DFT results

[PBE0-D3(BJ)/SMD//B3LYP-D4] H₃PO₄-promoted aqueous hydrolysis of the Si-Si bond of SiH(SiH₃)F-SiH₃ (Si cluster model), 3 further explicit waters, etchant at 1 mol/L, associative path (remark: this method missed its lab check): Gibbs free energy barrier at 25 °C (largest rise from the reactants or any preceding minimum) = 102.6 kJ/mol, log₁₀(k_TST/s⁻¹) per bond (25 °C, [etchant] = 1 M) = -5.2
[PBEsol ΔSCF on r2SCAN+rVV10 geometries] bare RuAl(110), C atom (bonded to H and 2 C, and to Ru and Al of the surface) of intact adsorbed CoCp2, coverage 1.00 per nm² (remark: not checked against measurements; partly dissociated, with a bond stretched by over 18%; may be in another magnetic state; at best metastable, as a reacted form is lower): work-function-corrected C 1s binding energy shift vs. C with 4 bonded H neighbours in CH₄ vapour (Φ of the adsorbate-free surface added) = -1.82 eV